[optB88-vdW//rev-vdW-DF2] RhCl(CO)2 + 1/3 Al(CH3)3 → Rh + 1/3 AlCl3 + 1/2 C2H6 + 2 CO (Rh solid, all other species in the gas phase) (remark: this method missed its lab check, putting depositions too far uphill): reaction energy from total electronic energies = -0.87 eV, free energy change of the reaction at 200 °C, 1 bar of each gas = -1.67 eV, free energy change of the reaction at 300 °C, 1 bar of each gas = -1.82 eV, free energy change of the reaction at 400 °C, 1 bar of each gas = -1.98 eV
[r²SCAN+rVV10] enol tautomer of acetylacetone on pristine MgO(100), coverage 0.71 per nm², intact (remark: at best metastable, as a reacted form is lower in r2SCAN+rVV10): shortest bond length between an O atom of the adsorbate and an Mg atom of the surface = 2.24 Å, largest Δr(C–O) upon adsorption = 0.010 Å
[RPBE//r²SCAN+rVV10] (100)-oriented Si0.5Ge0.5 with a 2×1 surface whose dimer atoms each carry one H, etch step (*Ge)Si(OH)3 + H2O(g) → *GeH + Si(OH)4(g) (H2O breaking the last Si-Ge back bond; once the site has reacted with 2 H2O), at the Si that starts bonded to O at 1.63, O at 1.64, O at 1.64 and Ge at 2.39 Å, whose 2.39 Å bond breaks, 1.22 nm² cell (remark: r2SCAN+rVV10 missed its lab check on barriers; one random arrangement of the alloy): energy barrier from the adsorbed reactants to the transition state = 1.15 eV, TS energy relative to isolated reactants = 0.99 eV
[DFT-HSE06] β-silicon nitride, point defect P_Si, charge -2, spin 1/2, about C1 symmetry, nucleus: N with 2 Si at 1.73 Å and 1 P at 1.76 Å, 1.76 Å from the atom with the most spin (remark: this charge is never the stable one): smallest-magnitude principal value of the ¹⁴N hyperfine tensor = -1.31 MHz, intermediate-magnitude principal value of the ¹⁴N hyperfine tensor = -1.78 MHz, A(¹⁴N) principal value (largest in magnitude) = 6.24 MHz, core polarisation term of the ¹⁴N isotropic HFCC = -2.17 MHz
[B2GP-PLYP-D3(BJ)//ωB97X-D3(BJ)] the gas-phase dissociative ionization e⁻ + GeCl4(PMe3) → GeCl4⁺ + PMe3 + 2 e⁻ (remark: not checked against measurements): thermochemical threshold at 0 K = 11.81 eV
[transition-state theory on rev-vdW-DF2//r²SCAN+rVV10] amorphous TiO2 with 4.1 OH per nm², reaction O-H* + Ti(NMe2)4 → O-Ti(NMe2)3* + HNMe2 (Ti(NMe2)4 = tetrakis(dimethylamido)titanium) at a full inhibitor layer of aniline (bound by aniline + OH* → C6H6N* + H2O; 2.7 per nm²), 1.46 nm² cell, gas at 10 Pa (remark: not checked against measurements; a surface atom is drawn up, over an unknown barrier; one patch of a glass that a learned potential made; the top may be a constrained point on the way into the layer; with estimated vibrations): log10 of the back-reaction rate constant in s⁻¹ at 250 °C = 4.7
[harmonic transition-state theory on optB88-vdW//rev-vdW-DF2] the reaction Ti(N(CH3)2)* → Ti(CH3NCH2)* + H* on Si/Ti-terminated Ti5Si3(0001) (remark: the same calculation in rev-vdW-DF2 missed its lab check on barriers; the program warned about an electronic state): log10 of the forward rate constant in s⁻¹ at 200 °C = 13.0, log10 of the forward rate constant in s⁻¹ at 300 °C = 13.1, log10 of the forward rate constant in s⁻¹ at 400 °C = 13.1, 300 °C reverse rate constant per site at unit coverages, log10(k/s⁻¹) = -1.1
[r²SCAN+rVV10] substrate-free ZrO2 film with a thickness of 5 cation layers, cut parallel to the (111) plane of the polar Pca21 crystal, polar axis c, with 3 NH3 taken up on each face per 46 Å² cell (remark: not checked against measurements): eff. coordination no., cation layer 1 from the positive-polarization side = 6.3, eff. coordination no., cation layer 2 from the positive-polarization side = 6.7, eff. coordination no., cation layer 3 from the positive-polarization side = 6.6, eff. coordination no., cation layer 4 from the positive-polarization side = 6.6, eff. coordination no., cation layer 5 from the positive-polarization side = 6.5
[rev-vdW-DF2//r²SCAN+rVV10] amorphous SiO2 with 4.1×10¹⁴ OH/cm², inhibitor layer of 1,3-dimethylimidazol-2-ylidene (bound by IMe + H* → C5H9N2*), 1.45 nm² cell (remark: r2SCAN+rVV10 missed its lab check on layers' densities and losses; one more molecule would fit; one patch of a glass that a learned potential made; the slab has a lower form): ΔE_rxn per added molecule, 0 → 0.7 nm⁻² = -2.24 eV, ΔE_rxn per added molecule, 0.7 → 1.4 nm⁻² = -1.55 eV
[PBEsol on r²SCAN geometries] Rh substituted at the Zr position in non-crystalline Zr41Si11N48, mean over sites (remark: not checked against measurements; a learned potential made the glass): ΔE_sub, reference: bulk Rh, bulk Zr = 3.06 eV
[harmonic transition-state theory on RPBE//rev-vdW-DF2] Cl–H bond breaking in HCl* to yield Cl* and H* on Si-terminated IrSi(011) (crystal axes b < a < c): log10 of the forward rate constant in s⁻¹ at 200 °C = 10.5, log10 of the forward rate constant in s⁻¹ at 300 °C = 10.8, log10 of the forward rate constant in s⁻¹ at 400 °C = 11.0, 300 °C reverse rate constant per site at unit coverages, log10(k/s⁻¹) = 0.3, log10 of the reactive uptake coefficient per gas-surface collision at T = 300 °C = -3.6
[r²SCAN ΔSCF on HSE06 geometries] amorphous Al2O3 on β-Ga2O3(-201), Ga atom (bonded to 4 O at 1.77 to 2.08 Å; 5.0 Å from the defect's centre; 0.2 Å into the β-Ga2O3 from the interface) at an O vacancy with added H (charge +3; 4.6 Å into the β-Ga2O3 from the interface) in a stack (remark: atoms' shifts narrowly missed their lab check; one small model of the interface; the glass has partly ordered; includes a wider rearrangement of the stack; atoms move off their sites; the passivant doesn't stay bonded at the defect): ΔE_B(Ga 2p) relative to the same atom in the defect-free system = 1.23 eV